[LDA] ordered In0.75Al0.25As in P3m1, (11-20) surface, 4.2 Å film: ionization energy = 5.53 eV
[HSE06] SnCdTlKTe4 in I222, (010) surface, 12.6 Å film: ionization energy = 6.01 eV
[rev-vdW-DF2] InSbO3 in R-3, sheet, 2 layers: ionization energy = 5.62 eV
[BEEF-vdW] GeP in R3m, sheet, 2 layers (remark: doubtful): ionization energy = 5.53 eV